Calculated properties

Co3CuAl2 (space group P4mm, #99), neutral Vac_Al (next to 4 Al, 9 Co and 1 Cu), supercell size: 24 atoms
functional: MS0
density of states within about 0.4 eV of the Fermi level: 0.468 states/eV per atom
spin polarisation near the Fermi level: -27.51 %
net spin moment of the cell: 18.26 μB
largest spin moment on one atom: 1.640 μB

Ti3Al (trititanium aluminide) (space group I4/mmm, #139), Zn_Al, 1 in every 9 substituted
functional: r²SCAN
density of states within about 0.4 eV of the Fermi level: 0.994 states/eV per atom

Ta2MoAlN2 (space group P21/m, #11), neutral Vac_N (next to 1 Mo and 5 Ta), supercell size: 24 atoms
functional: GGA-PBEsol
density of states within about 0.4 eV of the Fermi level: 0.380 states/eV per atom

La2Au3AgAl4 (space group P-4m2, #115), neutral Vac_Au (5-fold site), supercell size: 30 atoms
functional: r2SCAN+SOC
density of states within about 0.4 eV of the Fermi level: 0.530 states/eV per atom

MgSc4C2S (space group P-6m2, #187), neutral Vac_Sc (6-fold site), supercell size: 32 atoms
functional: GGA-PBEsol
density of states within about 0.4 eV of the Fermi level: 0.400 states/eV per atom

Fe4PtPd (space group F-43m)
functional: HSE06
density of states within about 0.4 eV of the Fermi level: 0.369 states/eV per atom
spin polarisation near the Fermi level: -44.07 %
largest spin moment on one atom: 3.140 μB

Fe7InN2 (space group Fm-3m, #225), Ga_In, 1 in every 4 substituted
functional: r²SCAN
density of states within about 0.4 eV of the Fermi level: 0.677 states/eV per atom
spin polarisation near the Fermi level: -72.75 %
net spin moment of the cell: 69.62 μB
largest spin moment on one atom: 3.171 μB

TiAl7 (space group Fm-3m), neutral Al vacancy (next to 10 Al and 2 Ti), 32-atom cell
functional: r2SCAN+rVV10
density of states within about 0.4 eV of the Fermi level: 0.543 states/eV per atom

La2RuZn3 (space group R-3m, #166)
functional: LAK
density of states within about 0.4 eV of the Fermi level: 0.698 states/eV per atom

TaSi4C5 (space group P3m1, #156)
functional: optB88-vdW
density of states within about 0.4 eV of the Fermi level: 0.202 states/eV per atom

Ge4Si5C3 (space group P3m1, #156)
functional: HSEsol
density of states within about 0.4 eV of the Fermi level: 0.110 states/eV per atom

MgCo (space group Fd-3m), Cu substituting for Co (site 1 of 2), 1 in 12
functional: HSE06
density of states within about 0.4 eV of the Fermi level: 0.282 states/eV per atom
spin polarisation near the Fermi level: 3.02 %
net spin moment of the cell: 21.06 μB
largest spin moment on one atom: 2.115 μB

L12 Fe3Pt (space group Pm-3m), Co substituting for Fe, 1 in 24
functional: HISS
remark: doubtful: the cell isn't fully relaxed
density of states within about 0.4 eV of the Fermi level: 0.306 states/eV per atom
spin polarisation near the Fermi level: -38.27 %
net spin moment of the cell: 77.64 μB
largest spin moment on one atom: 3.534 μB

BaIr2Sn2 (space group Cmme, #67), Ni_Ir (4-fold site), 1 in every 12 substituted
functional: optB88-vdW
density of states within about 0.4 eV of the Fermi level: 0.648 states/eV per atom

Ni2AuAgSn4 (space group C2/m), neutral Sn vacancy (next to 1 Ag, 2 Au and 3 Ni), 32-atom cell
functional: r²SCAN
density of states within about 0.4 eV of the Fermi level: 0.488 states/eV per atom

Sn2CGe (space group Pmc21, #26)
functional: mBEEF
density of states within about 0.4 eV of the Fermi level: 0.082 states/eV per atom

ScPdAg (space group Cmcm, #63), neutral Vac_Sc, supercell size: 36 atoms
functional: HSE06
density of states within about 0.4 eV of the Fermi level: 0.379 states/eV per atom

Zr4C2SbAs (space group P-6m2), neutral Zr vacancy (site 2 of 2), 32-atom cell
functional: GGA-PBEsol
density of states within about 0.4 eV of the Fermi level: 0.435 states/eV per atom

ZrTiTe4 (space group P2/m)
functional: LDA
density of states within about 0.4 eV of the Fermi level: 0.451 states/eV per atom

Y5GaGe3 (space group Cm, #8)
functional: r²SCAN
density of states within about 0.4 eV of the Fermi level: 0.637 states/eV per atom
energy of mixing from Y5Ga4 and Y5Ge4 in the C2/m structure: -19.69 meV/atom

IrNiSi (space group F-43m, #216)
functional: r2SCAN+SOC
density of states within about 0.4 eV of the Fermi level: 0.406 states/eV per atom

BeAg2GeTe4 (space group Fmm2, #42)
functional: GGA-PBEsol
density of states within about 0.4 eV of the Fermi level: 0.337 states/eV per atom

Hf6NO (space group R-3, #148), neutral Vac_Hf, supercell size: 32 atoms
functional: HSE06
density of states within about 0.4 eV of the Fermi level: 0.410 states/eV per atom

SrLa2InN (space group P2/m, #10)
functional: r2SCAN+SOC
density of states within about 0.4 eV of the Fermi level: 0.494 states/eV per atom